First-principles data

DFT (r2SCAN) predicts that ScGa2(011) surface in Imma (Ga-terminated, with ScGa beneath) has a Δz of surface Ga (positive away from the slab center) of -0.21 angstrom.
r²SCAN+rVV10 predicts that C7H7MnN7O(010) surface in Cc (N-terminated, with H, N (out of CN), H (out of CH2), HN (out of CHN), C (out of CHN), CH (out of CH2), C (out of CN), 2 H, C and N beneath) has a Δz of surface N (positive away from the slab center) of -0.82 angstrom.